Simulation summary

Task: estimate the SCAN+rVV10 result for Ta2VScO8 (#3) (biaxially strained by +1.5% in the (001) plane).
Answer: max. atomic spin moment ms 1.829 Bohr magnetons